cubic GaPt7 in Fm-3m; r2SCAN meta-GGA; ρ_calc: 19.69 g/cm³; ⟨d_NN⟩: 2.776 Å; lattice constant a: 7.853 Å; average Pt-site bond length (12 nearest neighbors): 2.776 Å